Simulation summary

We ran TASK on a (100)-oriented slab of Al2BaS4 (roughly 8 angstroms thick, using the ordered phase's crystallographic axes) and found that its ionization potential is 6.7 eV.
When quartz-type GeO2 (10-11) (6.9 Å slab) is calculated with HSE, the ionization potential is 8.8 eV.